First-principles data

* CoPt [P4/nmm], on the lattice of RuPt: SevenNet-0 (machine-learned potential) lowest Γ-point phonon frequency excluding acoustic modes (imaginary reported as negative) 32.57 cm^-1